Crystal	Symmetry	Case	Theory	Remark	Result
dizirconium carbide	P-3m1	-	HSEsol	-	calculated band gap 0.00 eV
CoAl2Si2	C2/m	(010) surface, 3.7 Å film	vdW-DF3-opt1	-	DOS within ~0.2 eV of E_F 0.611 states/eV per atom
SnIn₂GeP₄	Fmm2	neutral Ge vacancy (VGe), 32-atom cell, from the pure elements	DFT (PBEsol)	doubtful	defect formation energy 1.07 eV
Sc2GaAl5N8	Cm	neutral Ga interstitial, 32-atom cell, from the pure elements	WC	doubtful: it includes the strain energy of another functional's geometry	defect formation energy 7.75 eV
Y₂ScGaN	P4/mmm	neutral Ga antisite on the Sc site (GaSc), 30-atom cell	DFT (PBEsol)	-	DOS within ~0.4 eV of E_F 0.472 states/eV per atom
ScFe₂GeC	Cmcm	-	r2SCAN meta-GGA	-	DOS within ~0.4 eV of E_F 0.518 states/eV per atom; electron spin polarization in an energy window around E_F -5.45 %; Voigt–Reuss–Hill shear modulus 70.48 GPa; aggregate Young's modulus Y (VRH) 185.2 GPa; highest spin magnetic moment among all atomic sites 1.127 μB; VRH Poisson's ratio 0.314
BeSiP₂	I-42d	-	HSE06 hybrid DFT	-	mean atomic volume 16.6 Å³ per atom
Pb₆STe₅(10-10) slab	P-3m1	11.7 Å film	HSE06 hybrid DFT	-	E_vac − E_VBM 4.90 eV
La₃Al₃Ga	Imm2	-	SG4	-	DOS within ~0.4 eV of E_F 1.012 states/eV per atom; ΔE_mix vs. Immm La₃Ga₄ and Immm La₃Al₄ -2.495 meV/atom
SrLa₂Ni₉	R-3m	neutral Sr antisite on the La site (SrLa), 36-atom cell	r2SCAN meta-GGA	-	DOS within ~0.4 eV of E_F 0.770 states/eV per atom; electron spin polarization in an energy window around E_F -38.74 %; highest spin magnetic moment among all atomic sites 0.463 μB
Ni₈CuRhAl₁₀	I4/mmm	-	BEEF-vdW	-	DOS within ~0.4 eV of E_F 0.419 states/eV per atom
KLiS	P63/mmc	(11-20) surface, 6.2 Å film	DFT-LDA	-	E_vac − E_VBM 4.44 eV
Co₈Ge₃Si₅	R3	Ir atom occupying a Co lattice site (IrCo) (site 3 of 4), 1 in 16	HSE06 hybrid DFT	-	calculated HOMO-LUMO energy gap ΔE_HL 0.000 eV
GeTiTe₃	-	I atom occupying a Te lattice site (ITe) in a sheet, 1 in 24	HSE06 hybrid DFT	doubtful: the cells may be in different spin or electronic states, so their differences needn't come from the stated change	work function Φ 4.48 eV
Mg₇NiO₈	P4/mmm	neutral O vacancy (VO) (site 3 of 4), 32-atom cell	r2SCAN meta-GGA	-	average outward movement of the atoms coordinating the defect site 0.014 Å; maximum atomic displacement in the host lattice 0.018 Å
MnPd₄Cu₄	I4/mmm	-	MACE-MPA-0 (machine-learned potential)	-	second-order elastic constant C44 87.19 GPa; VRH Poisson's ratio 0.324; polycrystalline longitudinal elastic wave velocity v_l 4.770 km s⁻¹; shear sound speed (polycrystalline) 2.434 km s⁻¹; Debye temperature from elastic constants 338.0 K
ZrCoNiIn	F-43m	-	HSE06 hybrid DFT	-	calculated band gap 0.00 eV
Fe₂Pt₂Ni₅	-	(100) film, about 12 Å thick (on the ordered crystal's own axes), with Pd for the outermost Ni	DFT (PBEsol)	-	DOS within ~0.2 eV of E_F 1.017 states/eV per atom; electron spin polarization in an energy window around E_F -60.52 %; highest spin magnetic moment among all atomic sites 2.908 μB
Fe₃Ni₅	Cmmm	Ru atom occupying a Fe lattice site (RuFe) (next to 4 Fe and 8 Ni), 1 in 12	r2SCAN meta-GGA	-	DOS within ~0.4 eV of E_F 0.640 states/eV per atom; electron spin polarization in an energy window around E_F -49.85 %; M_tot per cell 48.06 μB; highest spin magnetic moment among all atomic sites 3.135 μB
NiAu₄Ag	P4/mmm	-	r2SCAN meta-GGA	-	DOS within ~0.4 eV of E_F 0.641 states/eV per atom
Ti₃InS₆	R-3	-	r2SCAN+D3(BJ)-ATM	-	mean atomic volume 22.2 Å³ per atom
AgCu7	Cmmm	-	DFT-LDA	-	DOS within ~0.4 eV of E_F 0.288 states/eV per atom
Zr₂Sn₄S₅ClSe₆	Pm	close pair	r2SCAN+D3(BJ)	-	pair interaction energy (negative = attractive) 0.072 eV
MnPtF₆	R-3	-	r2SCAN meta-GGA	not the ground state	ΔE_f -2.11 eV per atom
Ni₅Al(010) slab	Pmmn	11.1 Å film	DFT-LDA	-	DOS within ~0.2 eV of E_F 1.442 states/eV per atom; electron spin polarization in an energy window around E_F -48.66 %; highest spin magnetic moment among all atomic sites 0.345 μB
InAlGa₂P₃As	Pm	-	HSE06 hybrid DFT	-	mean atomic volume 22.2 Å³ per atom
low-cristobalite beryllium fluoride	-	-	GW (G₀W₀@r2SCAN)	-	calculated direct band gap 12.94 eV
LuCoH₃(100) slab	Cmcm	3.5 Å film	WC	-	highest spin magnetic moment among all atomic sites 0.925 μB
Zr4Co3NiBi4	P-43m	-	vdW-DF3-opt2	-	mean atomic volume 19.7 Å³ per atom
Cs₂FeH₄	I4/mmm	-	r2SCAN+rVV10	doubtful: it includes the strain energy of another functional's geometry	ΔE_f 0.03 eV per atom
Al3As2Sb	Pmn21	(100) surface, 12.4 Å film	sX-LDA	-	electron affinity (EA) 4.36 eV
SrRuP	P4/nmm	neutral P vacancy (VP), 24-atom cell, from the pure elements	MACE-MPA-0 (machine-learned potential)	-	defect formation energy 4.14 eV